Calculated properties

1. amorphous Ge₀.₇₇Ga₀.₂₃Ox: r2SCAN with HSE06's shift (remark: a learned potential made the glass) calculated Tauc gap 4.14 eV, n(633 nm) 1.707
2. amorphous silicon aluminum oxynitride (Si₀.₉₄Al₀.₀₆O₀.₀₈N₁.₂₆): r2SCAN with HSE06's shift (remark: a learned potential made the glass) calculated Tauc gap 4.65 eV, n(633 nm) 2.006
3. amorphous hafnium aluminum oxynitride (Hf₀.₉₁Al₀.₀₉O₁.₃₅N₀.₄₀₃): r2SCAN with HSE06's shift (remark: a learned potential made the glass) calculated Tauc gap 3.98 eV, n(633 nm) 2.233
4. amorphous Nb₀.₅₄La₀.₄₆O₂.₀₄: r2SCAN with HSE06's shift (remark: a learned potential made the glass) calculated Tauc gap 4.61 eV, n(633 nm) 2.084
5. amorphous Ta₀.₅₂Al₀.₂₉Pb₀.₁₉O₁.₉₃: r2SCAN with HSE06's shift (remark: a learned potential made the glass) calculated Tauc gap 4.50 eV, n(633 nm) 2.023
6. amorphous Si₀.₅₂Mg₀.₃₇Al₀.₁₁O₁.₅₇: r2SCAN with HSE06's shift (remark: a learned potential made the glass) calculated Tauc gap 6.10 eV, n(633 nm) 1.577
7. amorphous La₀.₅₆Al₀.₃₃Zr₀.₁₁O₁.₅₆: r2SCAN with HSE06's shift (remark: a learned potential made the glass) calculated Tauc gap 5.42 eV, n(633 nm) 1.961
8. amorphous hafnium aluminum oxynitride (Hf₀.₈Al₀.₂O₁.₂₆₇N₀.₄₂₂): r2SCAN with HSE06's shift (remark: a learned potential made the glass) calculated Tauc gap 4.05 eV, n(633 nm) 2.203
9. amorphous Se₀.₅₅Sb₀.₃₈As₀.₀₇: r2SCAN with HSE06's shift (remark: a learned potential made the glass; this method failed a lab check: Tauc gap, between like materials) calculated Tauc gap 1.27 eV
10. amorphous Te₀.₄₃Si₀.₃₈In₀.₁₉: r2SCAN with HSE06's shift (remark: a learned potential made the glass; this method failed a lab check: Tauc gap, between like materials) calculated Tauc gap 0.447 eV
11. amorphous Ta₀.₃₆Y₀.₃₄Hf₀.₃O₂.₀₁: r2SCAN with HSE06's shift (remark: a learned potential made the glass) calculated Tauc gap 5.07 eV, n(633 nm) 2.060
12. amorphous Si83Mg17 oxynitride with 50% N: r2SCAN with HSE06's shift (remark: a learned potential made the glass) calculated Tauc gap 4.86 eV, n(633 nm) 1.769